Computed values

1. a-InGaZnO (In:Ga:Zn = 3:2:1), O atom (bonded to 2 In, 1 Ga and 1 Zn; 3.51 Å from the defect) at an O vacancy (charge 0; the missing O was bonded to 1 In, 1 Ga and 1 Zn; nearest metals Zn at 1.5 Å, Ga at 1.7 Å, In at 2.5 Å, In at 3.1 Å and Ga at 3.4 Å): DFT-r2SCAN (remark: such values missed their lab check; a learned potential made the glass) oxygen-17 quadrupolar coupling C_Q -2.92 MHz, EFG tensor asymmetry 0.81